DFT results

r²SCAN gives 4H-SiC (P63mc) doped with gallium to 1.0×10²¹ cm⁻³ (2.08% of the carbon sites) (dopants: neutral and periodic, site: hexagonal, neighbors: 4 Si, lattice: undoped r2SCAN, site symmetry: 3m, SOC: off) (remark: not checked against measurements; another form is close in energy, and other methods may prefer it; the valence band edge is ill-defined) a calculated mean energy of the majority-spin Ga p level in the gap (above the valence band edge) of 0.66 eV, a calculated bottom of the majority-spin Ga p level in the gap (above the valence band edge) of 0.57 eV, a calculated top of the majority-spin Ga p level in the gap (above the valence band edge) of 0.77 eV, an occupancy of the majority-spin Ga p level in the band gap of 100 % and a share on Ga of the majority-spin Ga p level in the gap of 29 %. r²SCAN gives 3C-SiC (space group F-43m) doped with 1.5×10²¹ cm⁻³ Ga occupying 3.12% of the C sites (without spin-orbit coupling, periodic arrangement of neutral dopant atoms, undoped bulk r2SCAN cell dimensions) (remark: not checked against measurements; the valence band edge is ill-defined) a calculated mean energy of the majority-spin Ga p level in the gap (above the valence band edge) of 0.75 eV, a calculated bottom of the majority-spin Ga p level in the gap (above the valence band edge) of 0.41 eV, a calculated top of the majority-spin Ga p level in the gap (above the valence band edge) of 1.01 eV, an occupancy of the majority-spin Ga p level in the band gap of 100 % and a share on Ga of the majority-spin Ga p level in the gap of 29 %.